Simulation summary

When a hafnium dopant on a zirconium site (Hf_Zr) in tetragonal Sn1 Ti1 Zr2 (P4/mmm) (substituted fraction x = 1/16) is calculated with DFT (r2SCAN), the density of states within about 0.4 eV of the Fermi level is 1.194 states/eV per atom. When V12Ga2NiPd (Fm-3) is calculated with DFT (PBEsol), the density of states within about 0.4 eV of the Fermi level is 1.312 states/eV per atom, the spin polarisation near the Fermi level is 2.35 %, the largest spin moment on one atom is 0.166 μB and the energy of mixing from V6GaNi and V6GaPd in the Pm-3 structure is -5.690 meV/atom. When rhombohedral Cr9 Ta4 (R-3m) is calculated with DFT (PBEsol), the density of states within about 0.4 eV of the Fermi level is 0.897 states/eV per atom. We ran DFT (r2SCAN) on a neutral vacant tin site (Vac_Sn) (12-fold site) in triclinic Pd4 Sn7 Sr3 (P-1) (28 atoms per supercell) and found that its density of states within about 0.4 eV of the Fermi level is 0.436 states/eV per atom. When hexagonal Cu2 Mg1 (P63/mmc) is calculated with DFT (LDA), the density of states within about 0.4 eV of the Fermi level is 0.358 states/eV per atom. We ran DFT (PBEsol) on a neutral N interstitial in Ba3In3Ga2 (P63/mmc) (32-atom cell) and found that its density of states within about 0.4 eV of the Fermi level is 0.491 states/eV per atom. When tetragonal Ni2 Sn1 Zr2 (P42/mnm) is calculated with hybrid DFT (HSE06), the density of states within about 0.4 eV of the Fermi level is 0.393 states/eV per atom. We ran HSE12s on monoclinic Fe1 Ge1 Sc1 Si1 Zr1 (Cm) and found that its density of states within about 0.4 eV of the Fermi level is 0.452 states/eV per atom and its energy of mixing from ScZrFeGe2 and ScZrFeSi2 in the C2/m structure is 0.512 meV/atom. When Pt substituting for Al (site 1 of 2) in D022 VAl3 (I4/mmm) (1 in 27) is calculated with WC, the density of states within about 0.4 eV of the Fermi level is 0.461 states/eV per atom. We ran DFT (PBEsol) on a neutral C vacancy in Ti2CGe (R-3m) (28-atom cell) and found that its density of states within about 0.4 eV of the Fermi level is 0.566 states/eV per atom. When monoclinic C3 Ge1 Si5 Sn1 (Cm) is calculated with DFT (PBEsol), the density of states within about 0.4 eV of the Fermi level is 0.130 states/eV per atom and the energy of mixing from SnGeSi8 and SnGeC8 in the Cm structure is -110.6 meV/atom. When a phosphorus dopant on a nitrogen site (P_N) (next to 1 Y and 5 Zr) in tetragonal N3 Y1 Zr2 (I4/mmm) (substituted fraction x = 1/15) is calculated with hybrid DFT (HSE06), the density of states within about 0.4 eV of the Fermi level is 0.208 states/eV per atom. When N substituting for Se (6-fold site) in Ti3Se4 (P63/m) (1 in 16) is calculated with DFT (r2SCAN) (remark: doubtful: the average over energy may be far from the value at the Fermi level itself, and can even change the other way), the density of states within about 0.4 eV of the Fermi level is 0.579 states/eV per atom. When orthorhombic Ga4 La2 Sn1 Zn3 (C222) is calculated with HSEsol, the density of states within about 0.4 eV of the Fermi level is 0.227 states/eV per atom. When a neutral Y-on-Al antisite in YPd2Al (P63/mmc) (32-atom cell) is calculated with HSE12s, the density of states within about 0.4 eV of the Fermi level is 0.473 states/eV per atom. We ran hybrid DFT (HSE06) on a selenium dopant on a tellurium site (Se_Te) in hexagonal As2 Sc3 Te1 (P63/mmc) (substituted fraction x = 1/8) and found that its density of states within about 0.4 eV of the Fermi level is 0.240 states/eV per atom. We ran DFT (r2SCAN) on tetragonal Co1 Fe3 V4 (P4/mmm) (remark: doubtful) and found that its density of states within about 0.4 eV of the Fermi level is 0.889 states/eV per atom, its spin polarisation near the Fermi level is 38.80 % and its largest spin moment on one atom is 2.337 μB. When orthorhombic As3 Ca2 Cu4 Ge1 (C222) is calculated with vdW-DF3-opt1, the density of states within about 0.4 eV of the Fermi level is 0.284 states/eV per atom. We ran DFT (r2SCAN) on hexagonal B3 Sn1 Ta4 (P63/mmc) and found that its density of states within about 0.4 eV of the Fermi level is 0.238 states/eV per atom. We ran SOGGA on Sn substituting for Ti (3-fold site) in Ti8C5 (R-3m) (1 in 16) and found that its density of states within about 0.4 eV of the Fermi level is 0.478 states/eV per atom. When a neutral O vacancy (site 2 of 2) in La2PdZnAs2O2 (P-4m2) (32-atom cell) is calculated with hybrid DFT (HSE06), the density of states within about 0.4 eV of the Fermi level is 0.266 states/eV per atom. We ran DFT (PBEsol) on a hydrogen dopant on a germanium site (H_Ge) (site 3 of 3) in rhombohedral Ge3 Si8 Sn3 (R3m) (substituted fraction x = 1/9) (remark: doubtful: it relaxed to a cell whose proportions differ from the given one's by over 8%) and found that its density of states within about 0.4 eV of the Fermi level is 0.146 states/eV per atom. We ran DFT (PBEsol) on a carbon dopant on a boron site (C_B) in tetragonal B2 Fe5 Si1 (I4/mcm) (substituted fraction x = 1/8) (remark: doubtful: it relaxed to a cell whose proportions differ from the given one's by over 8%) and found that its density of states within about 0.4 eV of the Fermi level is 0.922 states/eV per atom, its spin polarisation near the Fermi level is -38.61 %, its net spin moment of the cell is 30.73 μB and its largest spin moment on one atom is 1.896 μB. We ran hybrid DFT (HSE06) on TiV2Cr (P4/mmm) and found that its density of states within about 0.4 eV of the Fermi level is 0.993 states/eV per atom.